First-principles data

When hexagonal RbVBr3 (P63/mmc) is calculated with WC, the net magnetic moment is 0.60 μB per atom.
When monoclinic Ba4CuNiF12 (C2/m) is calculated with HSE06, the net magnetic moment is 0.17 μB per atom.
We ran r2SCAN+SOC on tetragonal UAu2Ge2 (I4/mmm) (remark: not the ground state) and found that its net magnetic moment is 0.55 μB per atom.
When tetragonal IrPt4Ni3 (I4/mmm) is calculated with r2SCAN+SOC, the net magnetic moment is 0.44 μB per atom.